At the r2SCAN level, Sn<sub>2</sub>PN<sub>3</sub> in P2<sub>1</sub> (remark: doubtful: the cell and its end members may not have kept one structure) shows an energy of mixing from SnN2 and SnP2 in the Pa-3 structure of 147.9 meV/atom.
According to HSE06, Ga substituting for Al in AlBP2 in Pmn21 (1 in 8) has a substitution energy of 0.4 eV.
At the PBEsol level, the (11-20) surface of NaIBr<sub>2</sub> in P6<sub>3</sub>/mmc (9.2 Å thick) shows a surface energy of 0.1 J/m2.
According to PBEsol, Sc substituting for Nb in WC-type NbN in P-6m2 (1 in 18) has a density of states within about 0.4 eV of the Fermi level of 0.277 states/eV per atom.
According to PBEsol, the point defect Rh<sub>Ti</sub> in c-titanium disulfide (substitution level 1/16) (remark: doubtful) has a substitution energy of 3.0 eV.
According to PET-OMat-S (machine-learned potential), Ti<sub>2</sub>Pt<sub>3</sub>Cu<sub>3</sub> in R32 has a shear modulus (Hill average) of 52.22 GPa, a Young's modulus (Hill average) of 141.5 GPa, an elastic constant C11 of 220.6 GPa, an elastic constant C12 of 98.84 GPa, an elastic constant C13 of 148.7 GPa and an elastic constant C33 of 259.4 GPa.
At the PBEsol level, MgY2Sn9 in P4/mmm shows a density of states within about 0.4 eV of the Fermi level of 0.467 states/eV per atom.
According to PBEsol+D3(BJ), a nanosheet of InGaSe<sub>3</sub> in C2/m (2 ML) has a mean electron effective mass of 0.17 m_e.